Computed values

Q: What does HSE06 on r²SCAN geometries give for an O atom (bonded to 4 In; 2.71 Å from the defect) at interstitial H (charge -1; as a hydroxyl; nearest metals In at 2.3 Å, In at 2.6 Å, In at 2.7 Å, In at 2.9 Å and In at 3.0 Å) in amorphous In2O3 (a-In2O3) (remark: such values missed their lab check; a learned potential made the glass; metals trap two of the electrons, and in HSE06 such forms are almost never as stable as charge +1; includes a lasting rearrangement of the glass)?
A: The ¹⁷O C_Q is -2.53 MHz.